Relaxed structures from a DFT study of C on Si's site near the interface of Al2O3 on 4H-SiC(0001)

They can include metastable forms and reference structures, such as a clean host or a free molecule. Learned potentials proposed many of the starting structures, and made any amorphous part.

A periodic cell (Al50C76H4O81Si74, charge +2), relaxed in r2SCAN:
285
Lattice="11.0974 0 0 -0.4268 11.0892 0 0.2194 0.2714 24.2736" pbc="T T T"
C 8.155 0.823 0.109
C 10.346 3.158 0.192
C 7.324 3.791 0.188
C 0.376 8.326 0.159
C 5.52 9.62 0.188
C 0.021 0.154 0.282
C 5.18 1.496 0.313
C 2.186 2.379 0.342
C 1.35 5.378 0.281
C 8.62 8.968 0.268
C 9.471 6.047 0.393
C 6.477 6.705 0.393
C 2.541 10.593 0.371
C 4.579 5.418 0.454
Si 1.674 7.184 0.746
Si 6.477 0.271 0.812
Si 8.622 2.562 0.773
Si 5.678 3.202 0.834
Si 6.872 8.473 0.844
Si 0.435 1.894 0.882
Si 2.558 4.095 0.947
Si 7.779 5.472 0.935
Si 3.848 9.315 0.879
Si 0.827 9.993 0.923
Si 8.977 10.735 0.865
Si 3.484 1.158 1.006
Si 10.731 4.826 1.016
Si 9.881 7.773 0.974
C 5.223 6.254 1.207
C 6.485 0.338 2.718
C 8.627 2.571 2.704
C 5.625 3.328 2.718
C 4.885 6.327 2.706
C 1.819 7.056 2.654
C 6.937 8.512 2.737
C 3.895 9.227 2.732
C 3.487 1.122 2.831
C 0.51 1.865 2.765
C 2.664 4.094 2.776
C 10.763 4.804 2.84
C 7.791 5.509 2.798
C 9.909 7.766 2.821
C 0.916 9.986 2.789
C 9.041 10.727 2.755
Si 3.112 5.838 3.338
Si 1.768 0.62 3.426
Si 9.892 1.357 3.397
Si 6.921 2.074 3.36
Si 3.942 2.847 3.425
Si 0.944 3.574 3.439
Si 9.049 4.278 3.43
Si 6.096 5.03 3.417
Si 0.105 6.541 3.414
Si 8.195 7.257 3.417
Si 5.233 8.044 3.393
Si 2.201 8.755 3.403
Si 10.31 9.498 3.43
Si 7.346 10.227 3.398
Si 4.357 10.961 3.398
C 3.09 5.804 5.241
C 1.782 0.608 5.3
C 9.897 1.353 5.287
C 6.908 2.08 5.26
C 3.932 2.835 5.297
C 0.951 3.565 5.306
C 9.049 4.292 5.306
C 6.06 5.04 5.289
C 0.102 6.527 5.293
C 8.189 7.258 5.296
C 5.207 8.008 5.274
C 2.214 8.738 5.285
C 10.319 9.489 5.304
C 7.338 10.217 5.283
C 4.348 10.95 5.279
Si 6.483 0.353 5.913
Si 3.494 1.099 5.918
Si 0.507 1.838 5.933
Si 8.61 2.571 5.928
Si 5.641 3.316 5.925
Si 2.656 4.072 5.918
Si 10.759 4.795 5.932
Si 7.77 5.532 5.931
Si 4.785 6.282 5.916
Si 1.802 7.015 5.925
Si 9.901 7.757 5.924
Si 6.912 8.495 5.928
Si 3.922 9.23 5.927
Si 0.932 9.969 5.931
Si 9.039 10.717 5.928
C 6.471 0.347 7.791
C 3.494 1.094 7.794
C 0.509 1.828 7.808
C 8.598 2.566 7.809
C 5.639 3.316 7.803
C 2.648 4.058 7.801
C 10.749 4.785 7.809
C 7.766 5.531 7.804
C 4.776 6.272 7.798
C 1.792 6.995 7.807
C 9.896 7.749 7.794
C 6.9 8.485 7.804
C 3.917 9.226 7.81
C 0.937 9.954 7.806
C 9.036 10.709 7.803
Si 0.081 0.093 8.436
Si 8.167 0.837 8.441
Si 5.202 1.587 8.426
Si 2.221 2.327 8.436
Si 10.312 3.051 8.433
Si 4.356 4.545 8.438
Si 9.47 6.03 8.446
Si 0.503 8.224 8.444
Si 8.607 8.977 8.438
Si 2.637 10.462 8.449
Si 7.34 3.822 8.46
Si 1.357 5.271 8.454
Si 6.487 6.756 8.453
Si 3.494 7.497 8.45
Si 5.625 9.713 8.46
C 8.142 0.822 10.335
C 5.196 1.591 10.295
C 2.221 2.323 10.342
C 10.294 3.026 10.309
C 4.351 4.531 10.332
C 9.478 6.035 10.317
C 6.485 6.745 10.332
C 3.478 7.487 10.345
C 0.503 8.205 10.333
C 8.596 8.976 10.31
C 2.631 10.464 10.347
C 10.751 11.16 10.317
C 7.343 3.833 10.374
C 1.346 5.243 10.358
C 5.61 9.703 10.363
Si 3.504 1.103 10.95
Si 0.499 1.806 10.902
Si 8.581 2.54 10.902
Si 5.64 3.305 10.927
Si 2.646 4.043 10.941
Si 4.785 6.263 10.948
Si 9.02 10.691 10.904
Si 6.428 0.341 10.983
Si 10.706 4.759 10.954
Si 7.8 5.579 11.032
Si 1.77 6.96 10.954
Si 9.876 7.756 10.954
Si 6.893 8.463 10.995
Si 3.902 9.209 10.955
Si 0.929 9.922 10.952
H 0.531 1.767 12.379
H 4.755 6.235 12.438
O 10.573 4.656 12.537
O 9.087 10.746 12.541
O 6.206 0.419 12.624
O 3.632 1.181 12.631
O 8.467 2.463 12.568
O 5.62 3.207 12.6
O 2.789 4.032 12.623
O 1.832 6.902 12.612
O 9.746 7.914 12.606
O 6.917 8.324 12.593
O 3.795 9.303 12.604
O 0.909 9.719 12.594
O 7.985 5.736 12.663
Al 8.098 7.425 13.548
Al 4.254 10.869 13.481
Al 4.036 2.902 13.55
Al 6.897 2.316 13.732
Al 9.36 4.049 13.666
Al 1.996 8.47 13.659
Al 10.135 9.432 13.674
Al 9.57 1.026 13.778
Al 2.543 5.38 13.946
O 10.334 2.589 14.187
O 10.463 11.09 14.446
O 7.96 1.004 14.615
O 5.115 1.905 14.639
O 7.717 3.736 14.588
O 8.675 8.902 14.617
O 2.703 10.099 14.606
O 3.916 4.344 14.742
O 2.855 7.035 14.727
O 0.445 8.726 14.721
O 2.03 1.603 14.948
Al 1.081 10.989 14.885
O 1.258 4.492 14.978
Al 0.717 2.738 15.109
O 9.738 5.184 15.059
O 7.618 6.801 15.241
O 5.111 10.481 15.165
Al 7.937 5.107 15.707
Al 6.676 11.162 15.785
Al 0.112 5.433 15.97
Al 3.781 9.562 16.059
Al 4.707 1.268 16.241
Al 8.125 8.354 16.211
Al 4.403 4.306 16.428
Al 2.801 7.1 16.484
Al 0.33 8.563 16.513
O 0.918 6.841 16.604
O 0.571 10.556 16.634
O 10.986 2.307 16.707
O 6.18 4.339 16.779
O 4.496 7.979 16.822
O 2.246 8.797 16.809
O 6.369 1.331 16.917
O 7.322 9.976 16.911
O 4.014 2.67 17.149
O 9.687 8.456 17.141
O 3.452 11.013 17.105
O 8.834 5.001 17.333
O 3.226 5.47 17.26
Al 0.25 0.814 17.568
O 0.307 4.658 17.64
Al 6.817 2.914 17.681
O 7.249 7.405 17.719
Al 10.012 3.51 17.767
Al 1.9 10.227 17.93
O 8.494 2.566 18.09
Al 5.594 7.763 18.184
Al 1.857 5.097 18.387
Al 8.567 6.405 18.363
O 1.842 0.879 18.466
Al 3.227 1.974 18.57
O 9.631 11.185 18.57
O 0.525 9.077 18.744
Al 7.064 10.303 18.678
Al 9.828 9.058 18.939
O 5.538 9.416 18.969
O 2.333 3.454 19.165
O 10.561 2.634 19.312
O 2.833 9.463 19.312
Al 9.13 1.436 19.412
O 6.086 3.418 19.372
O 9.727 7.221 19.412
O 4.535 1.018 19.536
O 7.31 0.796 19.582
O 1.739 6.431 19.609
O 5.242 6.499 19.566
O 8.13 9.297 19.611
Al 4.245 10.323 19.734
O 8.02 5.512 19.799
Al 6.366 5.091 19.962
Al 1.6 8.331 19.99
Al 0.962 2.865 20.14
Al 5.926 1.951 20.407
Al 9.343 6.338 20.934
O 1.458 1.366 21.034
O 10.103 9.65 20.997
Al 4.283 6.773 21.084
O 9.579 1.084 21.209
O 0.703 4.266 21.165
Al 1.579 5.936 21.406
Al 8.403 9.191 21.399
O 3.46 5.241 21.488
O 2.784 7.631 21.471
O 1.274 9.442 21.542
O 4.282 9.992 21.505
Al 10.724 11.301 21.471
O 4.393 2.362 21.606
O 11.02 7 21.654
O 7.191 2.341 21.785
O 6.388 5.123 21.821
O 8.115 7.407 21.765
O 7.123 10.35 21.947
O 9.25 4.754 22.006
Al 2.897 1.332 22.114
O 5.431 7.757 22.079
Al 8.219 0.928 22.371
Al 2.806 9.233 22.394
Al 3.861 3.856 22.464
Al 7.665 3.964 22.481
Al 10.974 8.672 22.469
Al 5.664 9.546 22.518
Al 10.863 4.274 22.689
Al 6.746 6.744 22.669
O 0.385 0.369 23.14
O 2.526 2.747 23.139
O 9.254 9.21 23.128
O 2.749 10.953 23.137
O 1.245 5.363 23.165
H 5.368 1.772 23.494
H 9.724 6.364 23.579
O 3.271 8.319 24.225
C 4.483 4.476 24.258

A periodic cell (Al50C76H4O81Si74, charge +2), relaxed in r2SCAN:
285
Lattice="11.0974 0 0 -0.4268 11.0892 0 0.2194 0.2714 24.2736" pbc="T T T"
C 8.162 0.837 0.109
C 6.77 6.785 0.071
C 10.349 3.164 0.188
C 7.326 3.806 0.188
C 0.393 8.335 0.166
C 5.522 9.648 0.165
C 0.029 0.154 0.28
C 5.17 1.57 0.322
C 1.365 5.378 0.325
C 8.662 8.994 0.256
C 2.204 2.418 0.379
C 4.275 4.446 0.364
C 9.542 6.046 0.4
C 2.555 10.628 0.36
C 5.577 6.389 0.514
Si 6.468 0.316 0.804
Si 0.451 1.899 0.85
Si 8.619 2.569 0.776
Si 1.675 7.176 0.766
Si 6.915 8.559 0.796
Si 5.65 3.282 0.898
Si 7.863 5.454 0.885
Si 3.839 9.32 0.855
Si 0.84 10.002 0.923
Si 8.99 10.755 0.873
Si 3.481 1.185 1.025
Si 2.591 4.108 1.032
Si 10.766 4.818 1.035
Si 9.903 7.778 0.978
C 4.691 5.735 1.171
C 6.459 0.306 2.711
C 8.6 2.546 2.706
C 4.687 6.119 2.698
C 1.767 7.024 2.684
C 6.879 8.443 2.68
C 3.861 9.182 2.704
C 3.469 1.09 2.847
C 0.477 1.824 2.752
C 5.62 3.263 2.776
C 7.728 5.502 2.75
C 9.875 7.746 2.822
C 0.895 9.963 2.79
C 8.999 10.688 2.756
C 2.584 4.038 2.86
C 10.724 4.776 2.857
Si 5.155 7.924 3.304
Si 1.743 0.593 3.428
Si 9.861 1.324 3.393
Si 6.901 2.03 3.38
Si 9.002 4.258 3.419
Si 6.036 4.971 3.415
Si 2.99 5.766 3.426
Si 0.06 6.517 3.427
Si 8.158 7.226 3.394
Si 2.166 8.72 3.404
Si 10.283 9.473 3.429
Si 7.298 10.176 3.381
Si 4.334 10.918 3.395
Si 3.909 2.812 3.459
Si 0.888 3.523 3.467
C 5.162 7.939 5.218
C 1.75 0.577 5.304
C 9.863 1.316 5.286
C 6.882 2.034 5.275
C 3.899 2.797 5.325
C 0.899 3.521 5.33
C 9.003 4.262 5.299
C 6.025 5.003 5.289
C 3.027 5.758 5.3
C 0.06 6.494 5.303
C 8.153 7.223 5.278
C 2.179 8.702 5.286
C 10.289 9.457 5.302
C 7.298 10.167 5.267
C 4.319 10.906 5.276
Si 6.452 0.309 5.914
Si 3.464 1.058 5.926
Si 0.47 1.798 5.945
Si 8.578 2.536 5.93
Si 5.614 3.276 5.933
Si 2.609 4.023 5.946
Si 10.716 4.761 5.939
Si 7.73 5.5 5.929
Si 4.743 6.235 5.918
Si 1.755 6.984 5.947
Si 9.862 7.726 5.922
Si 6.866 8.445 5.903
Si 3.892 9.181 5.907
Si 0.901 9.936 5.932
Si 9.002 10.679 5.92
C 6.443 0.308 7.793
C 3.466 1.056 7.801
C 0.478 1.791 7.817
C 8.572 2.535 7.811
C 5.613 3.282 7.809
C 2.613 4.017 7.821
C 10.715 4.754 7.815
C 7.736 5.501 7.802
C 4.745 6.235 7.801
C 1.755 6.965 7.821
C 9.861 7.719 7.793
C 6.863 8.447 7.787
C 3.89 9.183 7.798
C 0.907 9.919 7.806
C 9.001 10.675 7.797
Si 8.138 0.804 8.441
Si 5.176 1.552 8.43
Si 2.191 2.287 8.449
Si 10.283 3.018 8.438
Si 4.327 4.508 8.444
Si 9.438 6.001 8.447
Si 0.47 8.193 8.448
Si 8.571 8.945 8.431
Si 2.611 10.424 8.445
Si 10.72 11.147 8.434
Si 7.313 3.792 8.463
Si 1.326 5.238 8.462
Si 6.456 6.722 8.452
Si 3.463 7.462 8.45
Si 5.593 9.674 8.454
C 8.117 0.795 10.338
C 5.175 1.561 10.298
C 10.271 2.999 10.313
C 4.328 4.499 10.337
C 9.454 6.011 10.316
C 6.461 6.717 10.334
C 3.453 7.453 10.344
C 0.479 8.176 10.336
C 8.567 8.949 10.307
C 2.611 10.433 10.346
C 10.725 11.13 10.313
C 2.197 2.289 10.356
C 7.322 3.808 10.377
C 1.324 5.214 10.363
C 5.581 9.667 10.358
Si 0.472 1.774 10.904
Si 8.559 2.516 10.905
Si 5.621 3.276 10.93
Si 10.686 4.735 10.95
Si 4.761 6.232 10.948
Si 0.906 9.896 10.944
Si 8.996 10.666 10.905
Si 6.402 0.304 10.982
Si 3.486 1.073 10.958
Si 2.624 4.012 10.95
Si 7.78 5.556 11.037
Si 1.747 6.93 10.959
Si 9.853 7.733 10.953
Si 6.868 8.435 10.994
Si 3.874 9.173 10.953
H 0.494 1.73 12.381
H 4.73 6.209 12.439
O 10.573 4.649 12.533
O 9.086 10.741 12.542
O 6.179 0.355 12.617
O 3.627 1.154 12.639
O 8.459 2.454 12.572
O 5.609 3.186 12.603
O 2.777 4.013 12.631
O 1.829 6.879 12.619
O 9.74 7.906 12.604
O 6.901 8.308 12.594
O 3.748 9.258 12.608
O 0.896 9.706 12.586
O 7.979 5.728 12.665
Al 8.103 7.434 13.544
Al 4.24 10.834 13.477
Al 4.019 2.887 13.568
Al 2.02 8.475 13.645
Al 9.367 4.064 13.67
Al 10.159 9.44 13.664
Al 9.577 1.036 13.768
Al 6.9 2.348 13.751
Al 2.555 5.397 13.935
O 10.336 2.601 14.193
O 10.485 11.107 14.432
O 7.963 1.021 14.604
O 7.732 3.756 14.592
O 8.687 8.922 14.601
O 2.721 10.132 14.608
O 5.136 1.933 14.659
O 3.925 4.357 14.739
O 2.881 7.057 14.72
O 0.469 8.736 14.716
O 2.055 1.648 14.915
Al 1.103 11.03 14.874
O 1.269 4.522 14.972
Al 0.731 2.772 15.092
O 9.758 5.209 15.051
O 7.637 6.823 15.243
O 5.123 10.487 15.16
Al 7.956 5.129 15.704
Al 6.684 11.172 15.767
Al 0.131 5.465 15.969
Al 3.802 9.588 16.067
Al 8.152 8.387 16.2
Al 4.732 1.297 16.258
Al 4.427 4.326 16.422
Al 2.831 7.124 16.477
Al 0.368 8.593 16.501
O 0.948 6.87 16.603
O 0.622 10.605 16.628
O 11.036 2.347 16.706
O 6.209 4.355 16.773
O 4.524 8.009 16.823
O 2.275 8.825 16.811
O 6.398 1.344 16.923
O 7.34 10 16.897
O 9.723 8.515 17.111
O 3.492 11.038 17.128
O 4.035 2.695 17.163
O 8.863 5.017 17.317
O 3.257 5.497 17.254
Al 0.299 0.858 17.569
O 0.336 4.701 17.647
Al 6.864 2.93 17.673
O 7.283 7.437 17.715
Al 10.055 3.539 17.768
Al 1.932 10.257 17.938
O 8.543 2.586 18.082
Al 5.629 7.81 18.178
Al 8.601 6.426 18.337
Al 1.891 5.137 18.392
O 1.876 0.912 18.496
Al 3.25 2.025 18.597
O 9.681 11.224 18.557
O 0.564 9.113 18.741
Al 7.087 10.36 18.657
Al 9.865 9.096 18.901
O 5.565 9.466 18.971
O 2.363 3.503 19.182
O 10.61 2.673 19.318
O 6.132 3.447 19.348
O 9.804 7.233 19.337
O 2.865 9.508 19.324
Al 9.183 1.466 19.415
O 7.346 0.841 19.582
O 4.54 1.091 19.612
O 1.82 6.459 19.631
O 5.276 6.534 19.554
O 8.174 9.354 19.562
Al 4.271 10.385 19.735
O 8.069 5.526 19.769
Al 6.406 5.117 19.913
Al 1.625 8.37 20.006
Al 0.998 2.925 20.172
Al 5.972 2.03 20.441
Al 9.457 6.369 20.866
O 10.139 9.682 20.982
O 1.536 1.467 21.117
Al 4.294 6.851 21.058
O 9.659 1.107 21.198
O 0.719 4.334 21.174
Al 8.45 9.26 21.344
Al 1.634 5.972 21.443
O 2.816 7.737 21.463
O 1.284 9.544 21.537
O 4.317 10.074 21.514
Al 10.834 11.314 21.454
O 3.518 5.344 21.596
O 0.001 7.066 21.619
O 8.217 7.472 21.567
O 4.53 2.555 21.667
O 7.283 2.386 21.773
O 6.44 5.158 21.781
O 7.175 10.396 21.933
O 9.285 4.828 22.009
O 5.5 7.825 21.999
Al 3.045 1.516 22.124
Al 8.298 0.966 22.364
Al 6.87 6.817 22.406
Al 2.821 9.348 22.373
Al 7.712 4.003 22.483
Al -0.106 8.734 22.479
Al 5.707 9.602 22.492
Al 4.061 4.072 22.685
Al 10.888 4.323 22.706
O 9.237 9.139 23.122
O 2.75 11.069 23.124
O -0.153 11.304 23.148
O 2.684 2.896 23.195
O 1.257 5.393 23.197
H 5.369 1.834 23.503
H 9.784 6.369 23.585
O 3.275 8.326 24.227

A periodic cell (Al50C76H4O81Si74, charge +1, net moment 1 μB), relaxed in r2SCAN:
285
Lattice="11.0974 0 0 -0.4268 11.0892 0 0.2194 0.2714 24.2736" pbc="T T T"
C 8.156 0.82 0.11
C 10.345 3.151 0.192
C 7.339 3.791 0.19
C 0.384 8.319 0.16
C 5.527 9.616 0.194
C 0.018 0.151 0.29
C 5.181 1.505 0.309
C 1.343 5.362 0.269
C 8.617 8.96 0.275
C 2.176 2.392 0.359
C 9.471 6.043 0.398
C 6.449 6.679 0.424
C 2.544 10.599 0.376
C 4.311 5.455 0.59
Si 1.691 7.162 0.733
Si 6.474 0.276 0.81
Si 8.625 2.563 0.771
Si 5.658 3.241 0.792
Si 0.446 1.897 0.879
Si 2.655 4.142 0.92
Si 7.772 5.475 0.938
Si 6.87 8.444 0.853
Si 3.851 9.318 0.875
Si 0.83 9.991 0.922
Si 8.977 10.729 0.862
Si 3.479 1.177 0.999
Si 10.74 4.82 1.01
Si 9.887 7.767 0.972
C 5.18 6.25 1.204
C 1.827 7.056 2.649
C 6.487 0.345 2.719
C 8.631 2.573 2.705
C 5.627 3.341 2.704
C 4.9 6.356 2.721
C 6.945 8.521 2.746
C 3.899 9.233 2.733
C 3.491 1.128 2.83
C 0.512 1.866 2.767
C 2.669 4.092 2.777
C 10.771 4.804 2.839
C 7.798 5.511 2.804
C 9.914 7.767 2.822
C 0.92 9.987 2.791
C 9.045 10.73 2.755
Si 6.917 2.088 3.346
Si 3.132 5.837 3.319
Si 1.774 0.625 3.419
Si 9.897 1.361 3.392
Si 3.945 2.859 3.413
Si 0.961 3.577 3.427
Si 9.055 4.281 3.425
Si 6.093 5.045 3.408
Si 0.115 6.541 3.406
Si 8.199 7.259 3.415
Si 5.241 8.053 3.4
Si 2.206 8.754 3.397
Si 10.314 9.5 3.426
Si 7.35 10.234 3.395
Si 4.358 10.968 3.391
C 3.094 5.81 5.24
C 1.786 0.612 5.299
C 9.901 1.357 5.287
C 6.911 2.088 5.256
C 3.938 2.84 5.295
C 0.956 3.569 5.304
C 9.054 4.295 5.306
C 6.064 5.046 5.29
C 0.107 6.53 5.291
C 8.193 7.263 5.299
C 5.212 8.02 5.284
C 2.219 8.742 5.284
C 10.323 9.492 5.303
C 7.343 10.224 5.284
C 4.351 10.956 5.278
Si 6.487 0.361 5.906
Si 3.498 1.107 5.912
Si 0.512 1.844 5.926
Si 8.613 2.576 5.921
Si 5.645 3.323 5.918
Si 2.662 4.079 5.909
Si 10.765 4.798 5.926
Si 7.773 5.535 5.926
Si 4.788 6.288 5.911
Si 1.809 7.017 5.919
Si 9.906 7.76 5.919
Si 6.917 8.502 5.927
Si 3.926 9.237 5.925
Si 0.937 9.973 5.925
Si 9.044 10.722 5.924
C 6.475 0.353 7.79
C 3.497 1.099 7.793
C 0.513 1.832 7.806
C 8.602 2.571 7.807
C 5.643 3.321 7.802
C 2.651 4.063 7.8
C 10.754 4.79 7.808
C 7.77 5.536 7.804
C 4.78 6.277 7.8
C 1.796 7 7.807
C 9.9 7.753 7.794
C 6.906 8.491 7.807
C 3.92 9.232 7.813
C 0.941 9.958 7.805
C 9.04 10.713 7.803
Si 0.086 0.098 8.432
Si 8.171 0.841 8.436
Si 5.206 1.592 8.422
Si 2.224 2.333 8.431
Si 10.315 3.055 8.428
Si 4.359 4.55 8.435
Si 1.362 5.276 8.45
Si 9.475 6.033 8.443
Si 6.49 6.76 8.45
Si 3.498 7.503 8.449
Si 0.508 8.228 8.44
Si 8.612 8.981 8.435
Si 2.639 10.467 8.446
Si 7.343 3.826 8.456
Si 5.629 9.719 8.457
C 8.146 0.826 10.333
C 5.199 1.595 10.294
C 2.224 2.328 10.34
C 10.297 3.03 10.307
C 4.353 4.535 10.333
C 9.481 6.038 10.316
C 6.488 6.749 10.332
C 3.482 7.492 10.347
C 0.505 8.208 10.333
C 8.6 8.979 10.31
C 2.633 10.468 10.347
C 10.755 11.164 10.318
C 7.345 3.835 10.375
C 1.349 5.248 10.359
C 5.615 9.709 10.364
Si 3.506 1.106 10.945
Si 0.502 1.81 10.899
Si 8.585 2.543 10.898
Si 5.641 3.308 10.927
Si 2.648 4.047 10.94
Si 4.788 6.268 10.947
Si 9.024 10.694 10.902
Si 6.432 0.347 10.98
Si 10.708 4.762 10.952
Si 7.802 5.582 11.03
Si 1.774 6.966 10.954
Si 9.879 7.759 10.953
Si 6.897 8.466 10.993
Si 3.907 9.216 10.955
Si 0.932 9.925 10.952
H 0.533 1.772 12.377
H 4.758 6.238 12.438
O 10.572 4.654 12.536
O 9.087 10.746 12.541
O 6.216 0.436 12.625
O 3.632 1.183 12.627
O 8.469 2.462 12.566
O 5.619 3.207 12.602
O 2.79 4.033 12.624
O 1.831 6.909 12.612
O 9.747 7.914 12.607
O 6.921 8.326 12.593
O 3.808 9.316 12.603
O 0.909 9.718 12.595
O 7.986 5.736 12.661
Al 4.034 2.896 13.549
Al 8.097 7.422 13.549
Al 4.26 10.878 13.485
Al 6.897 2.302 13.722
Al 9.357 4.044 13.662
Al 1.987 8.469 13.665
Al 10.131 9.43 13.677
Al 9.569 1.022 13.78
Al 2.543 5.372 13.953
O 10.333 2.585 14.185
O 10.46 11.086 14.448
O 7.96 0.998 14.617
O 5.102 1.882 14.633
O 7.713 3.729 14.583
O 8.672 8.897 14.621
O 2.7 10.091 14.605
O 3.915 4.333 14.747
O 2.851 7.026 14.73
O 0.44 8.727 14.727
O 2.025 1.596 14.946
Al 1.077 10.981 14.892
O 1.254 4.486 14.979
Al 0.713 2.731 15.111
O 9.735 5.178 15.053
O 7.616 6.795 15.239
O 5.117 10.464 15.159
Al 7.934 5.099 15.706
Al 6.672 11.157 15.788
Al 0.105 5.426 15.973
Al 3.781 9.553 16.057
Al 4.7 1.266 16.247
Al 8.119 8.35 16.217
Al 4.398 4.3 16.436
Al 2.794 7.094 16.489
Al 0.323 8.56 16.526
O 0.909 6.837 16.599
O 0.566 10.553 16.638
O 10.981 2.298 16.704
O 6.177 4.329 16.779
O 4.491 7.969 16.825
O 2.242 8.791 16.808
O 6.364 1.331 16.912
O 7.318 9.973 16.914
O 9.68 8.451 17.146
O 3.447 11.005 17.092
O 4.007 2.665 17.154
O 8.836 5.001 17.327
O 3.218 5.462 17.26
Al 0.247 0.812 17.58
O 0.305 4.649 17.637
Al 6.81 2.907 17.694
O 7.242 7.4 17.715
Al 10.01 3.502 17.769
Al 1.9 10.221 17.932
O 8.489 2.565 18.093
Al 5.587 7.755 18.193
Al 1.852 5.087 18.396
Al 8.563 6.402 18.364
O 1.845 0.872 18.464
Al 3.227 1.968 18.583
O 9.624 11.175 18.569
O 0.523 9.066 18.741
Al 7.059 10.295 18.686
Al 9.824 9.054 18.957
O 5.531 9.41 18.967
O 2.324 3.444 19.163
O 10.565 2.613 19.3
O 2.829 9.459 19.311
Al 9.123 1.426 19.417
O 6.076 3.413 19.374
O 9.717 7.217 19.416
O 4.54 1.005 19.52
O 7.308 0.791 19.576
O 1.728 6.425 19.602
O 5.236 6.494 19.567
O 8.121 9.285 19.616
Al 4.241 10.314 19.749
O 8.016 5.503 19.788
Al 6.364 5.089 19.971
Al 1.597 8.324 20.001
Al 0.956 2.856 20.147
Al 5.905 1.951 20.423
Al 9.331 6.334 20.943
O 1.448 1.355 21.029
O 10.096 9.646 20.989
Al 4.278 6.757 21.1
O 9.572 1.079 21.209
O 0.683 4.261 21.152
Al 1.577 5.921 21.404
Al 8.396 9.178 21.411
O 3.441 5.225 21.468
O 2.779 7.627 21.463
O 1.271 9.439 21.544
O 4.28 9.982 21.512
Al 10.717 11.294 21.48
O 4.373 2.346 21.59
O 11.014 7.005 21.642
O 7.184 2.337 21.783
O 6.394 5.125 21.811
O 8.098 7.397 21.776
O 7.117 10.345 21.945
O 9.245 4.748 22
Al 2.873 1.338 22.136
O 5.425 7.747 22.084
Al 8.212 0.924 22.378
Al 2.801 9.226 22.411
Al 3.877 3.854 22.479
Al 7.655 3.965 22.49
Al 10.974 8.662 22.477
Al 5.662 9.534 22.529
Al 10.857 4.267 22.691
Al 6.725 6.729 22.707
O 0.388 0.379 23.142
O 2.513 2.756 23.139
O 9.256 9.208 23.127
O 2.743 10.952 23.14
O 1.218 5.366 23.15
H 5.361 1.76 23.49
H 9.721 6.36 23.584
C 4.509 4.482 24.204
O 3.266 8.341 24.195
